DFT results

1. In12 La4 Rh1 in Im-3m, cubic: r2SCAN mean atomic volume 25.8 A^3/atom
2. C2 N2 O1 Y6 in C2/m, monoclinic: r2SCAN N 2p PDOS per atom integrated over occupied states 4.2, barycentre of the filled part of the N 2p band referenced to the Fermi energy -3.02 eV
3. Bi2 Cs2 Na1 Tl1 in Ibam, orthorhombic: r2SCAN+rVV10 ΔE_hull 0.0 meV per atom, cohesive energy 2.16 eV/atom, density ρ 6.10 g/cm³, formation energy per atom including spin-orbit coupling -0.493 eV/atom
4. Cu2TaS4 in P-42m: r2SCAN+rVV10 magnetic moment 0.13 Bohr magnetons per atom
5. Ir1 Rh2 Zr1 in P4/mmm, tetragonal: r2SCAN electronic density of states at the Fermi level N(E_F) 0.73 per eV per atom
6. Ru6 Sc5 Si1 in Immm, orthorhombic: r2SCAN modulus of rigidity (G) 68.2 GPa, Young modulus 180 GPa, Poisson's ratio ν 0.32, density ρ 7.66 g/cm³, B 167 GPa, universal anisotropy 0.38
7. C6H6LiNO4 in P2_1/c, monoclinic: r2SCAN + spin-orbit coupling spin splitting ΔE_VB 0.00 meV, valence-band spin-splitting strength α_v 0.00 eV Å, CB spin splitting 0.00 meV, spin-splitting strength α in the conduction band 0.00 eV Å
8. Co3As in Cmcm: r2SCAN principal EFG component V_zz at the As site -4.31 ×10²¹ V/m², quadrupole asymmetry parameter for arsenic 0.16, magnitude of C_Q(As) 32.4 MHz, max. NQR freq. (As) 16.3 MHz